DFT results

Co2MnSe4 (space group Fd-3m) by r2SCAN meta-GGA -> mean onsite force constant of the cobalt atoms 210 N/m, mean onsite force constant of the manganese atoms 118 N/m, mean onsite force constant of the selenium atoms 156 N/m
CaWO₄ (space group P2/c) by r2SCAN meta-GGA -> mean onsite force constant of the calcium atoms 130 N/m, mean onsite force constant of the tungsten atoms 791 N/m, mean onsite force constant of the oxygen atoms 258 N/m
6H-perovskite Ba₃FeIr₂O₉ by r2SCAN+U -> mean onsite force constant of the barium atoms 88 N/m, mean onsite force constant of the iron atoms 154 N/m, mean onsite force constant of the iridium atoms 602 N/m, mean onsite force constant of the oxygen atoms 159 N/m
C3F4 (space group Pbcn) by r2SCAN+rVV10 -> mean onsite force constant of the carbon atoms 775 N/m, mean onsite force constant of the fluorine atoms 253 N/m
WAl4 (space group Cm) by r2SCAN meta-GGA -> mean onsite force constant of the tungsten atoms 276 N/m, mean onsite force constant of the aluminum atoms 130 N/m
Ca₂NiCoSi₄O₁₂ (space group C2) by r2SCAN+U -> mean onsite force constant of the calcium atoms 130 N/m, mean onsite force constant of the nickel atoms 197 N/m, mean onsite force constant of the cobalt atoms 188 N/m, mean onsite force constant of the silicon atoms 727 N/m, mean onsite force constant of the oxygen atoms 319 N/m
Ba₃InSe₄Br (space group I4/mcm) by r2SCAN+rVV10 -> mean onsite force constant of the barium atoms 58 N/m, mean onsite force constant of the indium atoms 161 N/m, mean onsite force constant of the selenium atoms 84 N/m, mean onsite force constant of the bromine atoms 48 N/m
Zr₂Pd₂InBi (space group I4̄2d) by r2SCAN meta-GGA -> mean onsite force constant of the zirconium atoms 144 N/m, mean onsite force constant of the palladium atoms 144 N/m, mean onsite force constant of the indium atoms 131 N/m, mean onsite force constant of the bismuth atoms 150 N/m
BaSnOTe (space group Pnma) by r2SCAN+rVV10 -> mean onsite force constant of the barium atoms 83 N/m, mean onsite force constant of the tin atoms 132 N/m, mean onsite force constant of the oxygen atoms 132 N/m, mean onsite force constant of the tellurium atoms 56 N/m
Ba4Hf3O10 (space group I4/mmm) by r2SCAN meta-GGA -> mean onsite force constant of the barium atoms 101 N/m, mean onsite force constant of the hafnium atoms 364 N/m, mean onsite force constant of the oxygen atoms 159 N/m
LiBa₂Fe₂N₃ (space group C2/c) by r2SCAN meta-GGA -> mean onsite force constant of the lithium atoms 68 N/m, mean onsite force constant of the barium atoms 86 N/m, mean onsite force constant of the iron atoms 245 N/m, mean onsite force constant of the nitrogen atoms 166 N/m
antifluorite K₂O by r2SCAN meta-GGA -> mean onsite force constant of the potassium atoms 47 N/m, mean onsite force constant of the oxygen atoms 53 N/m
AgGa₅Se₈ (space group P4̄2m) by r2SCAN+rVV10 -> mean onsite force constant of the silver atoms 59 N/m, mean onsite force constant of the gallium atoms 153 N/m, mean onsite force constant of the selenium atoms 133 N/m
half-Heusler ZrCoSb by r2SCAN meta-GGA -> mean onsite force constant of the zirconium atoms 197 N/m, mean onsite force constant of the cobalt atoms 164 N/m, mean onsite force constant of the antimony atoms 196 N/m
Sr₂CoReO₆ (space group R3̄) by r2SCAN+U -> mean onsite force constant of the strontium atoms 89 N/m, mean onsite force constant of the cobalt atoms 157 N/m, mean onsite force constant of the rhenium atoms 662 N/m, mean onsite force constant of the oxygen atoms 168 N/m
InSiTe (space group R-3m) by r2SCAN+rVV10 -> mean onsite force constant of the indium atoms 133 N/m, mean onsite force constant of the silicon atoms 159 N/m, mean onsite force constant of the tellurium atoms 111 N/m